{"compound": "slab model of the orthorhombic Pca21 ZrO2 (010) surface (free-standing, 3 cation layers)", "system": "c as the polar axis, unpassivated", "method": "one-shot HSE06 on r2SCAN+rVV10 orbitals and geometries", "remark": "this method missed its lab check; it may have no barrier to the lower form; only metastable; the k-mesh can miss a band edge", "depth of the bulk valence band maximum below the higher of the two surface vacuum levels [eV]": 8.54, "depth of the bulk valence band maximum below the lower of the two surface vacuum levels [eV]": 8.22}
{"compound": "slab model of the orthorhombic Pca21 HfO2 (001) surface (free-standing, 12 cation layers)", "system": "polarization along c, per 26 Å² cell: 2 H2O on each side, 1 H⁺ removed from the positive side and added to the negative side", "method": "one-shot HSE06 on r2SCAN+rVV10 orbitals and geometries", "remark": "this method missed its lab check; sensitive to the arrangement of H; the k-mesh can miss a band edge", "ionization energy from the bulk VBM at the positive polar surface [eV]": 7.10, "ionization energy (IE) from the bulk VBM at the face with negative polarization charge [eV]": 5.79}
{"compound": "slab model of the orthorhombic Pca21 Hf0.5Zr0.5O2 (101) surface (free-standing, 6 cation layers)", "system": "polar axis along c, alternating Hf and Zr planes, 1 OH⁻ adsorbed on the positive surface and 1 H⁺ on the negative surface per 37 Å² cell", "method": "one-shot HSE06 on r2SCAN+rVV10 orbitals and geometries", "remark": "this method missed its lab check; sensitive to the arrangement of H; the k-mesh can miss a band edge", "ionization energy from the bulk VBM at the positive polar surface [eV]": 7.04, "ionization energy (IE) from the bulk VBM at the face with negative polarization charge [eV]": 7.00}
{"compound": "freestanding (110)-oriented film of rocksalt GaN (Fm-3m, 10 cation layers thick)", "system": "clean surface", "method": "r2SCAN+rVV10", "remark": "not checked against measurements; it may have no barrier to the lower form; only metastable; the k-mesh can miss a band edge", "ionisation energy I (mean of top and bottom faces) [eV]": 4.95, "mean of the top- and bottom-surface EAs [eV]": 4.57, "computed Eg (counting any surface states) [eV]": 0.37}
{"compound": "a free-standing (100) film of 5 cation layers cut from rutile (P42/mnm) SnO2", "system": "bare", "method": "one-shot HSE06 on r2SCAN+rVV10 orbitals and geometries", "remark": "not checked against measurements; the k-mesh can miss a band edge", "ionisation energy I (mean of top and bottom faces) [eV]": 9.16}